Simulation summary

The (10-10) surface of Sc6ZnTe2 (space group P-62m) (6.7 Å film) was studied in HISS, where its density of electronic states g(E) within roughly 0.2 eV on either side of the Fermi level equals 0.826 states/eV per atom.
The (11-20) surface of Au2SbTe (space group R-3m) (8.1 Å film) was studied in mTASK (remark: doubtful), where its density of electronic states g(E) within roughly 0.2 eV on either side of the Fermi level equals 0.469 states/eV per atom.
Within SOGGA, a film, in (110) orientation, of TaPt (about 9 Å thick ({11-22} on the underlying hexagonal axes), with Ni for the outermost Pt) is found to have a density of electronic states g(E) within roughly 0.2 eV on either side of the Fermi level of 0.840 states/eV per atom.
A film, in (100) orientation, of YTe2 (about 11 Å thick) was studied in BEEF-vdW (remark: doubtful), where its density of electronic states g(E) within roughly 0.2 eV on either side of the Fermi level equals 0.402 states/eV per atom.
Within WC, the (100) surface of LaCuAlSi2 (space group I-4m2) (8.1 Å film) (remark: doubtful) is found to have a density of electronic states g(E) within roughly 0.2 eV on either side of the Fermi level of 0.337 states/eV per atom.
Within vdW-DF2, the (10-10) surface of Y2RhGa3 (space group P6_3/mmc) (14.2 Å film) is found to have a density of electronic states g(E) within roughly 0.2 eV on either side of the Fermi level of 0.554 states/eV per atom.
The (100) surface of CoGe (space group Pnma) (13.4 Å film) was studied in DFT-PBEsol, where its density of electronic states g(E) within roughly 0.2 eV on either side of the Fermi level equals 0.857 states/eV per atom, its spin polarisation in the vicinity of the Fermi level equals -21.46 % and its largest local magnetic moment (spin contribution) equals 0.851 μ_B.
Within DFT-PBEsol, the (110) surface of Ti2Se (space group C2/m) (9.8 Å film) is found to have a density of electronic states g(E) within roughly 0.2 eV on either side of the Fermi level of 1.022 states/eV per atom.
Within BEEF-vdW, a film, in (001) orientation, of RuFeIr3 (about 10 Å thick (on the ordered crystal's own axes), with Pd for the outermost Ir) is found to have a density of electronic states g(E) within roughly 0.2 eV on either side of the Fermi level of 1.274 states/eV per atom, a spin polarisation in the vicinity of the Fermi level of 4.40 % and a largest local magnetic moment (spin contribution) of 2.215 μ_B.
Within hybrid DFT (HSE06), a film, in (100) orientation, of BaMnN3 (about 8 Å thick (on the ordered crystal's own axes)) is found to have a density of electronic states g(E) within roughly 0.2 eV on either side of the Fermi level of 0.282 states/eV per atom.
A (111) film of TaH2 (about 10 Å thick, with O for the outermost H) was studied in DFT-PBEsol, where its density of electronic states g(E) within roughly 0.2 eV on either side of the Fermi level equals 0.424 states/eV per atom.
Within DFT (r2SCAN), SmCo2Si2 (space group I4/mmm) is found to have a density of electronic states g(E) within roughly 0.2 eV on either side of the Fermi level of 1.174 states/eV per atom, a spin polarisation in the vicinity of the Fermi level of 63.74 % and a largest local magnetic moment (spin contribution) of 5.492 μ_B.
Within DFT-PBEsol, a (001) film of V2W5 (about 14 Å thick ({310} on the underlying cubic axes), with Cr for the outermost W) is found to have a density of electronic states g(E) within roughly 0.2 eV on either side of the Fermi level of 0.774 states/eV per atom, a spin polarisation in the vicinity of the Fermi level of -3.16 % and a largest local magnetic moment (spin contribution) of 1.232 μ_B.
Within DFT-PBEsol, a film, in (001) orientation, of ZrAgAl (about 11 Å thick (on the ordered crystal's own axes), with Hg for the outermost Ag) is found to have a density of electronic states g(E) within roughly 0.2 eV on either side of the Fermi level of 0.575 states/eV per atom.
Within hybrid DFT (HSE06), the (10-10) surface of Sc3RhAl3Si2 (space group P-62m) (11.4 Å film) is found to have a density of electronic states g(E) within roughly 0.2 eV on either side of the Fermi level of 0.309 states/eV per atom.
Within DFT-PBEsol, RuAl6Si2 (space group P-62m) is found to have a density of electronic states g(E) within roughly 0.2 eV on either side of the Fermi level of 0.290 states/eV per atom, an arithmetic mean of the Voigt and Reuss shear moduli of 60.49 GPa, a Hill Young's modulus E_H of 152.8 GPa, a single-crystal elastic constant C11 of 208.1 GPa, a single-crystal elastic constant C12 of 68.85 GPa and a single-crystal elastic constant C13 of 65.81 GPa.
Within DFT (r2SCAN), the (100) surface of SrPd2GaSi (space group P4/nmm) (4.3 Å film) is found to have a density of electronic states g(E) within roughly 0.2 eV on either side of the Fermi level of 0.374 states/eV per atom.
Within vdW-DF-C09, the (001) surface of Ti2Rh (space group I4/mmm) (9.7 Å film) is found to have a density of electronic states g(E) within roughly 0.2 eV on either side of the Fermi level of 1.511 states/eV per atom.
The (110) surface of MoPt4 (space group I4/mmm) (7.7 Å film) was studied in DFT-PBEsol, where its density of electronic states g(E) within roughly 0.2 eV on either side of the Fermi level equals 1.134 states/eV per atom.
The (101) surface of Ca5PdAg4 (space group P4/mmm) (10.6 Å film) was studied in DFT (r2SCAN), where its density of electronic states g(E) within roughly 0.2 eV on either side of the Fermi level equals 0.530 states/eV per atom.
Within hybrid DFT (HSE06), the (100) surface of Pd4AuIn (space group C2/m) (4.2 Å film) is found to have a density of electronic states g(E) within roughly 0.2 eV on either side of the Fermi level of 0.318 states/eV per atom.
Within DFT-PBEsol, the (0001) surface of TaZn3 (space group P6_3/mmc) (11.1 Å film) is found to have a density of electronic states g(E) within roughly 0.2 eV on either side of the Fermi level of 0.648 states/eV per atom.
Within DFT-PBEsol, Ir2CoZn (space group R3m) is found to have a density of electronic states g(E) within roughly 0.2 eV on either side of the Fermi level of 0.861 states/eV per atom, a mean Fermi speed of 3.398 10⁵ m/s, a spin polarisation in the vicinity of the Fermi level of -21.79 % and a largest local magnetic moment (spin contribution) of 1.701 μ_B.
Within DFT-PBEsol, the (110) surface of V5RhPt4 (space group P4/mmm) (5.7 Å film) is found to have a density of electronic states g(E) within roughly 0.2 eV on either side of the Fermi level of 1.143 states/eV per atom.
The (001) surface of Ni2AuCu8 (space group C2/m) (5.5 Å film) was studied in vdW-DF3-opt1, where its density of electronic states g(E) within roughly 0.2 eV on either side of the Fermi level equals 0.530 states/eV per atom.
Within DFT (r2SCAN), the (101) surface of YAg8 (space group I4/mmm) (7.6 Å film) (remark: doubtful) is found to have a density of electronic states g(E) within roughly 0.2 eV on either side of the Fermi level of 0.490 states/eV per atom.
Within r²SCAN+SOC, the (10-10) surface of Ca2Pd (space group P-62m) (13.6 Å film) is found to have a density of electronic states g(E) within roughly 0.2 eV on either side of the Fermi level of 0.460 states/eV per atom.
The (0001) surface of Pd3AuBi6Sb2 (space group R-3) (7.9 Å film) was studied in DFT-PBEsol (remark: doubtful: the cells may differ in a second way, such as a distortion that only some of them made, so their differences needn't come from the stated change), where its density of electronic states g(E) within roughly 0.2 eV on either side of the Fermi level equals 0.490 states/eV per atom.
Within DFT (r2SCAN), the (101) surface of Nb5Se4 (space group I4/m) (12.9 Å film) is found to have a density of electronic states g(E) within roughly 0.2 eV on either side of the Fermi level of 0.559 states/eV per atom.
Within DFT (r2SCAN), the (001) surface of YCo2In (space group Pmma) (14.1 Å film) is found to have a density of electronic states g(E) within roughly 0.2 eV on either side of the Fermi level of 0.610 states/eV per atom, a spin polarisation in the vicinity of the Fermi level of -2.75 % and a largest local magnetic moment (spin contribution) of 1.920 μ_B.
Within hybrid DFT (HSE06), the (11-20) surface of Sc4Pt3Ga (space group R-3m) (9.3 Å film) is found to have a density of electronic states g(E) within roughly 0.2 eV on either side of the Fermi level of 0.523 states/eV per atom.
Within DFT-PBEsol, the (100) surface of Rb3O4F (space group I4/mmm) (10.1 Å film) is found to have a density of electronic states g(E) within roughly 0.2 eV on either side of the Fermi level of 1.520 states/eV per atom.